DFT results

Calculations on CuIrAsO6 [P-31c] with DFT (r2SCAN) yield a magnitude of the Cu spin magnetic moment with spin-orbit coupling of 0.73 μB, a magnitude of the Ir spin magnetic moment with spin-orbit coupling of 0.61 μB, a magnitude of the O spin magnetic moment with spin-orbit coupling of 0.16 μB and a net spin magnetic moment including spin–orbit interaction of 2.64 μB per formula unit.